Computed values

NiPdGeSi (Pm), (100) plane strained biaxially by -1% | DFT-PBEsol | longest distance from Ni to its first shell of neighbours 2.894 Å | strain normal to the (100) plane 1.017 %
PtNi4Zn5 (C2/m), [100] axis strained uniaxially by +1.5% | DFT-PBEsol | longest distance from Ni to its first shell of neighbours 2.720 Å | mean transverse strain -0.564 %
RuNi3Ge3Si (Pm), (001) plane strained biaxially by -2.4% | DFT-PBEsol | longest distance from Ni to its first shell of neighbours 2.801 Å | strain normal to the (001) plane 2.473 %
NiAl4 (C2/m), 5 GPa | DFT (LDA) | longest distance from Ni to its first shell of neighbours 2.721 Å | change in volume -4.950 %
ScNbNi2 (Pm), -1.5% uniaxial strain along [001] | DFT-PBE | longest distance from Ni to its first shell of neighbours 3.062 Å | mean transverse strain 0.670 %
Fe7Ni (C2/m), (001) plane strained biaxially by +1% | DFT (LDA) | longest distance from Ni to its first shell of neighbours 2.422 Å | strain normal to the (001) plane -0.587 %
B33 ZrNi (Cmcm) | DFT-PBEsol | longest distance from Ni to its first shell of neighbours 2.747 Å
Mn2CoNi (Pmmm), (100) plane strained biaxially by +2.25% | DFT-PBE | longest distance from Ni to its first shell of neighbours 2.579 Å | strain normal to the (100) plane -0.667 %
NiCdGa4Bi4 (C222), at 4.5 GPa | DFT-PBEsol | longest distance from Ni to its first shell of neighbours 2.737 Å | change in volume -6.799 %
Mn5NiSnGe (Amm2) | DFT-PBE | longest distance from Ni to its first shell of neighbours 2.808 Å
FeNiB2 (Amm2), [010] axis strained uniaxially by +1% | DFT-PBEsol | longest distance from Ni to its first shell of neighbours 2.136 Å | mean transverse strain -0.296 %
CoNiB (Fmmm), (100) plane strained biaxially by -3.6% | DFT-PBEsol | longest distance from Ni to its first shell of neighbours 2.684 Å | strain normal to the (100) plane 3.554 %
Co2Ni3Si10 (Immm) | DFT-PBE | longest distance from Ni to its first shell of neighbours 2.355 Å
PtNi3Si4 (Cmc21), [010] axis strained uniaxially by +1.6% | DFT-PBE | longest distance from Ni to its first shell of neighbours 2.826 Å | mean transverse strain -0.490 %
PdCo2Ni (P21/m), +1% biaxial strain in the (100) plane | DFT-PBEsol | longest distance from Ni to its first shell of neighbours 2.686 Å | strain normal to the (100) plane -0.736 %
VNiCu (Imm2) | DFT-PBEsol | longest distance from Ni to its first shell of neighbours 2.530 Å
Ag5NiSn2 (Pmm2), [100] axis strained uniaxially by +1% | DFT (LDA) | longest distance from Ni to its first shell of neighbours 2.933 Å | mean transverse strain -0.382 %
CoNi2Si6 (Immm) | DFT (LDA) | longest distance from Ni to its first shell of neighbours 2.316 Å
PtNiGeSi (Pmn21), (100) plane strained biaxially by +1.6% | DFT-PBE | longest distance from Ni to its first shell of neighbours 2.998 Å | strain normal to the (100) plane -1.886 %
PtNiSi2 (Pmn21), [010] axis strained uniaxially by +3% | DFT-PBEsol | longest distance from Ni to its first shell of neighbours 2.870 Å | mean transverse strain -1.041 %
Ni3Ag3Sn2 (Pm), (001) plane strained biaxially by +3.6% | DFT-PBE (remark: doubtful) | longest distance from Ni to its first shell of neighbours 3.139 Å
NiVAs2 (Pmn21), [100] axis strained uniaxially by +1.6% | DFT-PBEsol | longest distance from Ni to its first shell of neighbours 2.937 Å | mean transverse strain -0.482 %
wilkmanite (Ni3Se4) (C2/m), (010) plane strained biaxially by +1.5% | DFT-PBE | longest distance from Ni to its first shell of neighbours 2.718 Å | strain normal to the (010) plane -1.304 %
MnFePtNi (Pmmm) | DFT-PBEsol | longest distance from Ni to its first shell of neighbours 2.601 Å
PtNiGe2 (Pmc21), (001) plane strained biaxially by -2.4% | DFT-PBE | longest distance from Ni to its first shell of neighbours 2.546 Å | strain normal to the (001) plane 2.994 %
Ni3In2Sb2 (C2/m), (001) plane strained biaxially by +3% | DFT (r2SCAN) | longest distance from Ni to its first shell of neighbours 3.015 Å | strain normal to the (001) plane -2.415 %
Ag2Cu3NiSn2 (Amm2), (001) plane strained biaxially by +2% | DFT-PBEsol | longest distance from Ni to its first shell of neighbours 2.903 Å | strain normal to the (001) plane -2.560 %
Sr3Ni2O5 (Immm), (100) plane strained biaxially by +1.2% | DFT-PBE | longest distance from Ni to its first shell of neighbours 1.961 Å | strain normal to the (100) plane -0.741 %
CoPtPdNi (Pm), +0.5% biaxial strain in the (001) plane | DFT-PBEsol | longest distance from Ni to its first shell of neighbours 2.758 Å | strain normal to the (001) plane -0.603 %
Fe6CoNi (Amm2) | DFT-PBEsol | longest distance from Ni to its first shell of neighbours 2.465 Å
FeCo2NiB4 (Pm), (100) plane strained biaxially by -1.5% | DFT-PBE | longest distance from Ni to its first shell of neighbours 2.146 Å | strain normal to the (100) plane 1.359 %
Ni4SiGe3 (Pm), 3 GPa | DFT-PBEsol | longest distance from Ni to its first shell of neighbours 2.785 Å | change in volume -1.774 %